r2SCAN+rVV10 gives the reaction Zr-O + H2S → Zr-SH + H-O of one molecule with one Zr-O bond in a-ZrO2 (at one 2.23 Å bond picked for a low transition state, with the attacked Zr bonded to 6 O, and the leaving O to 4 Zr at angles of 96°, 100° and 121° to the bond, with the molecule beside it, before it reacts) (remark: a learned potential made the glass; other bonds change too) a distance between the attacked Zr and the leaving O of 2.29 Å, a distance of the molecule's sulfur atom from the attacked zirconium atom of 3.39 Å, a distance between the S of the molecule and the transferred H of 1.35 Å and a separation between the departing oxygen and the hydrogen being transferred of 4.04 Å.

LAK on r2SCAN geometries predicts that an In atom (neighbours O at 2.08, 2.11, 2.13, 2.31 and 2.41 Å; H at 1.94 Å; nearest metal In at 3.12 Å; 1.94 Å from the defect) at an O vacancy holding two H (charge +2; as one H on metal and a hydroxyl; the missing O was bonded to 3 In and 1 Ga; nearest metals In at 2.1 Å, In at 2.2 Å, Ga at 2.4 Å, In at 2.4 Å and Ga at 3.7 Å) in amorphous In-Ga-Zn oxide (In:Ga:Zn = 3:2:1) (remark: such values missed their lab check, which had only other elements; a learned potential made the glass) has a nuclear quadrupole interaction constant C_Q(¹¹⁵In) of 335 MHz and an EFG tensor asymmetry of 0.34.

HSE06 on r2SCAN geometries gives yttrium on the gallium sublattice at a threading mixed dislocation with b = 1/3⟨11-23⟩ in GaN (gallium mononitride) [P63mc, #186] (Burgers vector 1/3⟨11-23⟩, line along [0001], glide plane (1-100), lowest core structure found, one defect per 10.4 Å of line) (remark: not checked against measurements) a most stable charge state at the dislocation core with the Fermi level at mid-gap of 0.00 e and a stable q (bulk site, E_F − E_V = E_g/2) of 0.00 e.

PBE0-D3(BJ) on r2SCAN+rVV10 geometries gives the reaction Hf-O + HCl → Hf-Cl + H-O of one molecule with one Hf-O bond in amorphous Hf2Si2O5N2 (at one 2.02 Å bond picked for a low transition state, with the attacked Hf bonded to 3 O and 2 N, and the leaving O to 1 Si and 1 Hf at an angle of 104° to the bond) (remark: not checked against measurements; a learned potential made the glass; the search is unsure in glasses with a metal) an energy of the pre-reaction complex relative to the gas-phase molecule and the bare glass of 0.14 eV.

r2SCAN-D4/SMD//B3LYP-D4 predicts that HF2⁻ cleavage of Si-C in SiF3-CF3(aq), a cluster model of a low-κ film as made or after plasma (3 further explicit waters, etchant at 1 mol/L, a second alternative to the lowest path found, associative path) (remark: this method missed its lab check; rough, as a constrained structure stands in for a saddle) has an effective activation Gibbs energy at 25 °C (maximum rise above the lowest preceding minimum, reactants included) of 103.8 kJ mol⁻¹.

r2SCAN predicts that Cr interstitial migration in Hf (hafnium metal) [P63/mmc, #194] (remark: not checked against measurements; activation energies built on it missed their lab check) has a migration energy along [001] of 0.15 eV and a barrier to long-range 3D migration of 0.52 eV.

LAK on r2SCAN geometries predicts that a Zn atom (bonded to 4 O; 2.73 Å from the defect) at an O vacancy (charge +2; the missing O was bonded to 1 In, 2 Ga and 1 Zn; nearest metals In at 2.4 Å, Ga at 2.5 Å, Zn at 2.7 Å, Ga at 2.8 Å and Zn at 3.2 Å) in amorphous InGaZnO_x (In/Ga/Zn molar ratio 1/4/1) (remark: such values missed their lab check; a learned potential made the glass; includes a lasting rearrangement of the glass) has a ⁶⁷Zn C_Q of 39.7 MHz.

RPBE at r2SCAN's lattice predicts that As on Si's site next to Cl on C's site in 4H-SiC [P63mc] (4H polytype, charge -1, C1 but nearly Cs symmetry, atom: the defect's Cl, with 3 Si as neighbours) has a highest local vibrational mode (LVM) frequency with only this atom allowed to move of 310 1/cm.

HSE06 predicts that the Al-Zr pair (Al_Hf–Zr_Hf) in monoclinic hafnium dioxide [P21/c, #14] (charge 0, spin 1/2, about C1 symmetry, nucleus: Hf with 7 O at 2.02 to 2.29 Å, 2.29 Å from the atom with the most spin) (remark: a lower, rearranged state exists) has a Voronoi spin population of the atom of -0.010 electrons, a p contribution to the site's PAW-sphere spin magnetisation of -0.001 electrons and a d-projected spin magnetization within the atom's PAW sphere of -0.009 electrons.

RPBE on r2SCAN+rVV10 geometries gives a shorted capacitor of polar (Pca21) Hf0.5Zr0.5O2 (001) between Mo(110) electrodes (8 cation planes thick, ordered alloy, bcc Mo strained to fit the film, abrupt single-domain model, polarization counted from cubic fluorite, with Mg in place of all the outermost cations and 1 O removed for each outermost cation at its top interface, polarized toward the top interface) (remark: not checked against measurements; the film became distorted at an interface) a top-contact Schottky barrier for electrons minus that of the stoichiometric contact of 0.87 eV.

r2SCAN predicts that a Zn atom (bonded to 4 O; 2.62 Å from the defect) at interstitial H (charge +1; as a hydroxyl; nearest metals Zn at 2.4 Å, Zn at 2.6 Å, Zn at 2.6 Å, Zn at 2.8 Å and Zn at 2.9 Å) in a-InZnO (In:Zn = 1:5) (remark: not checked against measurements; a learned potential made the glass; includes a lasting rearrangement of the glass; without the cell's charged background, about 0.2 eV higher per unit of positive charge; with the core hole its sign may differ) has an initial-state Zn 1s binding energy relative to the average for zinc in the defect-free film of -0.11 eV and a Zn 1s BE shift (initial state only, same atom, defective minus pristine) of -0.03 eV.

RPBE//r2SCAN+rVV10 predicts that the reaction 1/2 N2(g) → N(surface) on Ir(100) + 13.6 N/nm² (adsorbed on the bare surface) (1.18 nm² cell) (remark: r2SCAN+rVV10 missed its lab check; a rebuilt layer, which a real surface needn't reach) has an avg. reaction energy, zero to current coverage of 0.83 eV and an incremental reaction energy, averaged from 10.2 per nm² up to this coverage of 1.71 eV.

PBE0-D3(BJ)/SMD//B3LYP-D4 predicts that the cleavage of the Si–N bond of the silicon nitride cluster model SiF3-N(SiH3)2 by HF in aqueous solution (no further explicit waters, etchant at 1 mol/L, associative path) (remark: this method missed its lab check) has a G_rel of the reactant complex (RC) at 25 °C, with the infinitely separated reactants set to zero of 22.9 kJ mol⁻¹, a Gibbs free energy difference ΔG at 25 °C of transition state 1 (Si-F formation accompanied by H transfer) with respect to the sum of the isolated reactants of 93.2 kJ mol⁻¹, a Gibbs free energy of the intermediate (adduct) relative to the separated reactants at 25 °C of -19.2 kJ mol⁻¹, a Gibbs free energy of TS2 (Si–N bond cleavage) relative to the separated reactants at 25 °C of -10.4 kJ mol⁻¹ and a Gibbs free energy of the product complex relative to the separated reactants at 25 °C of -14.8 kJ mol⁻¹.

r2SCAN gives a Ga atom (bonded to 4 O; 3.58 Å from the defect) at interstitial H (charge +1; as a hydroxyl; nearest metals Ga at 2.4 Å, Ga at 2.6 Å, Ga at 2.8 Å, In at 3.1 Å and Zn at 3.1 Å) in amorphous InGaZnO_x (In/Ga/Zn molar ratio 2/1/1) (remark: not checked against measurements; a learned potential made the glass; without the cell's charged background, about 0.2 eV higher per unit of positive charge; with the core hole its sign may differ) an initial-state Ga 1s binding energy relative to the average for gallium in the defect-free film of 0.14 eV and a Ga 1s BE shift (initial state only, same atom, defective minus pristine) of 0.04 eV.

r2SCAN+rVV10 gives K on Mo's site in 2H-MoSe2 [P63/mmc] (remark: this charge state isn't settled) a Q_Bader(K), q = -3 of 0.61 e.

PBEsol on HSE06 geometries predicts that a Cu-on-La substitution in A-type lanthanum(III) oxide (charge -1, spin 1/2, about Cs symmetry, nucleus: O with 1 Cu at 2.05 Å and 3 La at 2.35 to 2.38 Å, 2.05 Å from the atom with the most spin) has a ¹⁷O isotropic hyperfine coupling constant of -39.5 MHz, a ¹⁷O dipolar hyperfine coupling T (A∥ = a_iso + 2T) of -18.0 MHz, a ¹⁷O quadrupole coupling constant of -3.68 MHz and a Voronoi spin population of the atom of 0.117 electrons.